DFT-r2SCAN run on TiAsS₂(0001) (space group P3̄m1) finished: specific surface energy = 0.04 J m⁻²
r2SCAN+rVV10 run on ZnB₂O₄ (space group I4̄) finished: energy relative to competing phases = 28 meV per atom
HSE06+D3 run on Bi6Cu2ThO8Br8 (space group I4/mmm) finished: calculated Eg^dir = 1.69 eV, bandgap calculated with spin–orbit coupling (SOC) = 1.24 eV, ρ = 8.13 g cm⁻³, energy relative to competing phases = 16 meV per atom
DFT-r2SCAN run on Co₂Zn₁₁ (space group I4̄3m) finished: ρ = 8.06 g cm⁻³, energy relative to competing phases = -5 meV per atom, cohesive energy (E_coh) = 2.04 eV/atom, total density of states (TDOS) at EF = 0.26 per eV per atom
DFT-r2SCAN run on Zr2TeO6 (space group P21/c) finished: calculated energy band gap = 3.55 eV
DFT-r2SCAN run on Hf₂WC₃ (space group P6₃/mmc) finished: ρ = 13.78 g cm⁻³, cohesive energy (E_coh) = 8.03 eV/atom, total density of states (TDOS) at EF = 0.023 per eV per atom
r2SCAN+D4 run on LaGeSe₃(1 0 0) (space group P2₁/c) finished: specific surface energy = 0.23 J m⁻²
r2SCAN+rVV10 run on Sn₅Se₉ (space group R3̄m) finished: formation energy from the elements = -0.40 eV/atom
DFT-r2SCAN run on MgTi₃₆SnSi₁₆N₁₈ (space group P6̄m2) finished: net magnetization = 0.00 μ_B/atom
r2SCAN+rVV10 run on ZrTa₂S₇(0 0 1) (space group P2₁/m) finished: specific surface energy = 0.16 J m⁻²
DFT-r2SCAN run on ScFeRh2 (space group Fm-3m) finished: formation energy from the elements = -0.61 eV/atom
r2SCAN+U ΔSCF, scaled to measurement run on Y3AlO6 (space group Cmc21) finished: estimated position of the lowest-energy 4f–5d absorption of trivalent cerium = 3.02 eV
DFT-PBEsol run on Ta₂₄Os₅Ir₃(3 1 2) (space group Im3̄) finished: specific surface energy = 3.27 J m⁻²
r2SCAN+rVV10 run on BaMgSi (space group P4/nmm) finished: formation energy from the elements = -0.49 eV/atom
a learned potential (on structures that it relaxed and DFT didn't) run on NaBaSnTaO₆ (space group P4₂/mmc), ion: Cu, by: interstitial, directions: 1 finished: lowest barrier to long-range interstitial Cu migration from a machine-learned interatomic potential = 3.65 eV
DFT-r2SCAN run on Hf₂ZnGa₃(3 1 1) (space group Cmmm), slab: large finished: energy of hydrogen adsorption with the regularized-restored SCAN (r²SCAN) functional = -0.63 eV
DFT-r2SCAN run on CsSi₂BO₆ (space group I4₁/acd) finished: formation energy from the elements = -2.86 eV/atom
HSE06+D3 run on Cs8Li5Cu3Te8 (space group P-4m2) finished: mean atomic volume = 30.7 Å3/atom
r2SCAN+rVV10 run on CaHf2N3 (space group P-3m1) finished: ρ = 9.84 g cm⁻³, energy relative to competing phases = -10 meV per atom, cohesive energy (E_coh) = 6.97 eV/atom, total density of states (TDOS) at EF = 0.17 per eV per atom
HSE06 with spin-orbit coupling where it matters, at 300 K run on In3TaSe4 (space group I-43m) finished: HSE06 density-of-states hole mass mdh = 5.15 m_e
DFT-r2SCAN run on ScSbO₂ (space group R3̄m) finished: formation energy from the elements = -2.52 eV/atom
DFT-HSE06 run on BiP₉ (space group P2₁) finished: mean atomic volume = 27.7 Å3/atom
the study of a defect (r2SCAN, against HSE06's band edges, with one trapped carrier's self-interaction removed) run on Mg3B2N4 (space group P42/nnm), Zn on Mg's site finished: mid-gap defect formation energy in the most favourable chemical-potential limit = 0.81 eV
r2SCAN+rVV10 run on ZnBeSe2 (space group Pmc21) finished: bulk modulus K = 74 GPa
r2SCAN+rVV10 run on Sr3LaSbTe3 (space group P4/mmm) finished: rigidity modulus = 26 GPa, Young's modulus E = 65 GPa
DFT-PBEsol run on ZnFe₃Ga₂₈N₃₂ (space group P3m1) finished: ρ = 6.00 g cm⁻³, energy relative to competing phases = 90 meV per atom, total density of states (TDOS) at EF = 0.13 per eV per atom
DFT-r2SCAN run on TaGaB (space group Cmcm) finished: rigidity modulus = 121 GPa, Young's modulus E = 302 GPa
r2SCAN+rVV10 run on TiS₃(1 0 1̄) (space group P2₁/m) finished: specific surface energy = 0.38 J m⁻²
G0W0 with spin-orbit coupling run on Zn₂In₄Se₇S (space group R3m) finished: calculated energy band gap = 1.26 eV
r2SCAN+rVV10 run on Cs3MgI5 (space group I4/mcm), (101) surface finished: specific surface energy = 0.20 J m⁻²
optB86b-vdW run on CsMg₄SbTe₃ (space group P3̄m1) finished: mean atomic volume = 35.0 Å3/atom
BEEF-vdW, on RPBE's structures run on Cr₈Se₁₃(1 0 0) (space group C2/m), slab: large (remark: relaxed again to an a axis 7% longer than its try's) finished: ΔE_ads of H* (DFT, BEEF-vdW) = -0.20 eV, BEEF-vdW-computed energy of adsorption for OH = 0.77 eV, ΔE_H* − ΔE_OH* (BEEF-vdW) = -0.97 eV